{"formula": "LuCuO₃", "sg": "Pbcm, no. 57", "xc": "sX-LDA", "calculated smallest valence-to-conduction band gap at the same k-point [eV]": 2.933, "median optical excitation energy [eV]": 5.443}
{"formula": "Ga4AlN2As3", "sg": "Imm2", "xc": "GW (G₀W₀@HSE06)", "calculated smallest valence-to-conduction band gap at the same k-point [eV]": 1.423}
{"formula": "CuAlF₄", "sg": "P-43m, no. 215", "case": "at a pressure of 4 GPa", "xc": "GW (G₀W₀@LDA)", "calculated smallest valence-to-conduction band gap at the same k-point [eV]": 4.202}
{"formula": "CSi₅", "sg": "R32, no. 155", "xc": "PBEsol0", "calculated smallest valence-to-conduction band gap at the same k-point [eV]": 2.278}